Simulation summary

G0W0@ωB97X-D3(BJ)//ωB97X-D3(BJ) gives gaseous nBu (name: butyl radical) (remark: not checked against measurements) a binding energy of the occupied level numbered 7 from the HOMO, degenerate sets counted once of 15.0 eV, a binding energy of the occupied level numbered 8 from the HOMO, degenerate sets counted once of 15.3 eV, a binding energy of the occupied level numbered 9 from the HOMO, degenerate sets counted once of 16.1 eV, a binding energy of the occupied level numbered 10 from the HOMO, degenerate sets counted once of 19.3 eV, a binding energy of the occupied level numbered 11 from the HOMO, degenerate sets counted once of 20.6 eV and a binding energy of the occupied level numbered 12 from the HOMO, degenerate sets counted once of 23.3 eV.

G0W0@ωB97X-D3(BJ)//ωB97X-D3(BJ) predicts that gaseous MoOBr4 (name: tetrabromooxomolybdenum) (remark: not checked against measurements) has a binding energy of the occupied level numbered 7 from the HOMO, degenerate sets counted once of 13.6 eV, a binding energy of the occupied level numbered 8 from the HOMO, degenerate sets counted once of 13.8 eV, a binding energy of the occupied level numbered 9 from the HOMO, degenerate sets counted once of 15.4 eV, a binding energy of the occupied level numbered 10 from the HOMO, degenerate sets counted once of 15.5 eV, a binding energy of the occupied level numbered 11 from the HOMO, degenerate sets counted once of 24.1 eV and a binding energy of the occupied level numbered 12 from the HOMO, degenerate sets counted once of 24.6 eV.